When HoNi2B2C (space group I4/mmm) is calculated with SevenNet-0 (machine-learned potential), the mean atomic volume is 11 Å3/atom.
We ran r2SCAN on Ca2HgO3 (space group Immm) and found that its mean atomic volume is 14 Å3/atom.
We ran PBEsol on La6ZnGa5 (space group Immm) and found that its mean atomic volume is 26 Å3/atom.
We ran r2SCAN+rVV10 on V2MoCr (space group Fm-3m) and found that its mean atomic volume is 13 Å3/atom.
We ran HSE06 on ScCr3W2 (space group Cm) and found that its mean atomic volume is 14 Å3/atom.
We ran PBEsol on ZrFeSb (space group P6_3mc) and found that its mean atomic volume is 18 Å3/atom.
When L12 Cu3Al is calculated with r2SCAN, the mean atomic volume is 12 Å3/atom.
We ran r2SCAN on ScRhPtIn (space group I-4m2) and found that its mean atomic volume is 17 Å3/atom.